Computed values

## NaPb2BiO6 (space group R3)
DFT (r2SCAN) results
formation energy per atom: -1.2 eV atom⁻¹

## rock-salt SrO
DD-RSH-CAM with spin-orbit coupling results
computed band gap E_g: 6.4 eV
lab value: band gap 5.77 eV

## cubic MoZn7 (space group Fm-3m, #225)
linear response in r2SCAN results
electron-phonon coupling strength: 0.28

## tetragonal Ag3SbO4 (space group P4_122, #91)
HSEsol results
computed band gap E_g: 1.1 eV

## Tb4Se5 (space group I4/m)
r2SCAN with the coupling to phonons results
r2SCAN electronic specific heat coefficient γ, including any spin-orbit correction: 9.69 mJ/(mol K²)

## orthorhombic AlAsO3 (space group Pnma, #62)
r2SCAN+rVV10 results
average volume per atom: 10 Å^3/atom

## hexagonal Ti5Sn3 (space group P6_3/mcm, #193), (10-12) surface
r2SCAN+rVV10 results
surface energy σ: 1.7 J m⁻²

## orthorhombic Ba2Si (space group Pnma, #62), (001) surface
DFT (r2SCAN) results
surface energy σ: 0.5 J m⁻²

## tetragonal Fe3B (space group I-4, #82)
DFT (r2SCAN) results
formation energy per atom: -0.1 eV atom⁻¹

## orthorhombic PrGa4 (space group Imma, #74)
DFT (r2SCAN) results
crystallographic density D_x: 6.97 g/cm^3
energy above the convex hull of competing phases: 58 meV/atom
Fermi-level density of states: 0.34 per eV per atom

## tetragonal BaNi2P2 (space group I4/mmm, #139), (001) surface, no spin
DFT (r2SCAN) results
surface energy σ: 0.8 J m⁻²

## orthorhombic PbMgF4 (space group Cmc2_1, #36)
PBE0 results
average volume per atom: 14 Å^3/atom

## orthorhombic Ti3CuO (space group Cmcm, #63)
DFT (r2SCAN) results
elastic shear modulus: 94 GPa
tensile modulus: 239 GPa

## α-CdSO4 (space group Pmn21)
hybrid DFT (HSE06) results
computed direct band gap: 5.46 eV

## Tb5AgTl4 (space group P4/mmm)
Meep, on r2SCAN results
dense-line contrast of the mask: 92.6 %
mask-induced best-focus difference between two pitches: 14.6 nm

## triclinic RbH3P2O6 (space group P-1, #2)
r2SCAN+rVV10 results
bulk modulus K: 25 GPa

## InAlSb2 (space group P-4m2)
Boltzmann equation in r2SCAN+rVV10 results
proportion of κ_L due to wave-like phonon tunnelling at 300 K (Boltzmann equation, r2SCAN): 0.00 %
r2SCAN Boltzmann-transport lattice thermal conductivity anisotropy (highest/lowest direction) at 300 K: 1.26
κ_lat along the lowest-conductivity axis (T = 300 K, BTE, r²SCAN): 13.75 W/m·K
r2SCAN BTE mode-averaged phonon linewidth normalized by frequency at 300 K: 0.60 %
isotropic average of the lattice thermal conductivity tensor at 300 K (Boltzmann transport, r2SCAN meta-GGA): 16.18 W/m·K

## orthorhombic Tb2Mg3Ni2 (space group Cmmm, #65), (111) surface, no spin
DFT (r2SCAN) results
surface energy σ: 1.0 J m⁻²

## ZnCN2 (space group I-42d)
PBE0 results
computed direct band gap: 6.00 eV
crystallographic density D_x: 3.26 g/cm^3
energy above the convex hull of competing phases: -88 meV/atom

## tetragonal HgZnSi2As4 (space group I-4, #82)
Boltzmann equation in r2SCAN+rVV10 results
r2SCAN Boltzmann-transport lattice thermal conductivity anisotropy (highest/lowest direction) at 300 K: 1.27
κ_lat along the lowest-conductivity axis (T = 300 K, BTE, r²SCAN): 4.02 W/m·K
mean relative phonon linewidth at 300 K (dispersion-corrected r2SCAN): 1.1 %
isotropic average of the lattice thermal conductivity tensor at 300 K (Boltzmann transport, r2SCAN meta-GGA): 4.74 W/m·K

## Hg3WO6 (space group P-1)
r2SCAN+rVV10 results
elastic shear modulus: 16 GPa
tensile modulus: 45 GPa

## rhombohedral YTaC2 (space group R-3m, #166)
DFT (r2SCAN) results
formation energy per atom: -0.6 eV atom⁻¹

## BaZnOTe (space group P3m1)
evGW0 from r2SCAN results
minimum vertical QP gap in eigenvalue-only self-consistent GW with fixed W (evGW0): 3.46 eV

## trigonal KLiGeF6 (space group P312, #149)
r2SCAN+rVV10 results
bulk modulus K: 36 GPa

## FeB-type ZrGe, start: r²SCAN
G0W0 from r2SCAN results
G0W0 quasiparticle weight at the Fermi level (r2SCAN starting point): 0.73
band narrowing at E_F from r2SCAN to G0W0: 0.00 %
G0W0 occupied bandwidth (r2SCAN starting point): 5.68 eV

## trigonal ordered Cd0.2Zn0.8Te (space group P3m1, #156)
Boltzmann equation in r2SCAN+rVV10 results
r2SCAN Boltzmann-transport lattice thermal conductivity anisotropy (highest/lowest direction) at 300 K: 1.75
κ_lat along the lowest-conductivity axis (T = 300 K, BTE, r²SCAN): 3.95 W/m·K
mean relative phonon linewidth at 300 K (dispersion-corrected r2SCAN): 1.3 %
isotropic average of the lattice thermal conductivity tensor at 300 K (Boltzmann transport, r2SCAN meta-GGA): 5.92 W/m·K

## cubic PdAg7 (space group Fm-3m, #225), (331) surface
DFT (r2SCAN) results
surface energy σ: 1.1 J m⁻²

## orthorhombic Ti6Ge5 (space group Ibam, #72)
DFT (r2SCAN) results
electrical resistivity due to phonon scattering at 300 K in the direction of highest conductivity (r²SCAN plus any spin-orbit coupling correction): 89.18 micro-ohm cm
phonon-limited mass resistivity at 300 K: 1074.1 μΩ cm g/cm³

## cubic NaSr4B3N6 (space group Im-3m, #229), (110) surface
DFT (r2SCAN) results
surface energy σ: 1.2 J m⁻²

## tetragonal Sc2ZrN3 (space group I4/mmm, #139)
DFT (r2SCAN) results
formation energy per atom: -2.1 eV atom⁻¹

## CuCd2BO4 (space group I-42m)
hybrid DFT (HSE06) results
computed band gap E_g: 0.9 eV

## rhombohedral TlAsF6 (space group R-3, #148)
r2SCAN+rVV10 results
crystallographic density D_x: 5.65 g/cm^3
energy above the convex hull of competing phases: -168 meV/atom
cohesive energy E_c: 3.67 eV atom⁻¹